Calculated properties

We ran r²SCAN on ScGaO3 [P63cm] and found that its incompressibility is 198 GPa.
We ran r2SCAN+rVV10 on PtGeTe [P213, no. 198] and found that its incompressibility is 127 GPa.
We ran r²SCAN on InPdSc [P-62m, no. 189] and found that its incompressibility is 106 GPa.
When Au5Pd5Y2 [C2/m, no. 12] is calculated with r²SCAN, the incompressibility is 139 GPa.
When Zn2NI [Pnma, no. 62] is calculated with r²SCAN, the incompressibility is 64 GPa.
We ran r2SCAN+rVV10 on InMo3Se3 [P63/m] and found that its incompressibility is 45 GPa.
We ran r2SCAN+U on SrZnCrP2O8 [P-1, no. 2] and found that its incompressibility is 89 GPa.
We ran r2SCAN+rVV10 on SnHgAg2Se2S2 [C2, no. 5] and found that its incompressibility is 42 GPa.
When SnHfSi4O12 [C2/c, no. 15] is calculated with r²SCAN, the incompressibility is 87 GPa.
When CuSbAs2 [Pmn21, no. 31] is calculated with r²SCAN, the incompressibility is 66 GPa.
When Sr4NaB3N6 [Im-3m, no. 229] is calculated with r²SCAN, the incompressibility is 79 GPa.
When C15 Pt2Na is calculated with r²SCAN, the incompressibility is 139 GPa.
We ran r²SCAN on ScHf2C3 [P-3m1] and found that its incompressibility is 211 GPa.
We ran r²SCAN on Ga2Mn6C [P4/mmm, no. 123] and found that its incompressibility is 100 GPa.
When BiAg2Y5 [I4/mcm, no. 140] is calculated with r²SCAN, the incompressibility is 60 GPa.
We ran r²SCAN on Rb3Cd7 [Cmmm] and found that its incompressibility is 21 GPa.
We ran r2SCAN+rVV10 on CuGeAsTe [I212121, no. 24] and found that its incompressibility is 66 GPa.
We ran r2SCAN+rVV10 on ordered CdTe0.2S0.8 [I-4m2, no. 119] and found that its incompressibility is 58 GPa.
When TiGaOF5 [P1, no. 1] is calculated with r²SCAN, the incompressibility is 29 GPa.
We ran r2SCAN+U on Cu3MgV4O14 [P1] and found that its incompressibility is 76 GPa.
We ran r2SCAN+rVV10 on rhombohedral perovskite CuLaO3 and found that its incompressibility is 182 GPa.
When NiNb3Se6 [P6322] is calculated with r²SCAN, the incompressibility is 75 GPa.
We ran r2SCAN+U on CrFeCa2O5 [Pnma, no. 62] and found that its incompressibility is 144 GPa.
We ran r2SCAN+rVV10 on GaSr2GeN [P21/m, no. 11] and found that its incompressibility is 55 GPa.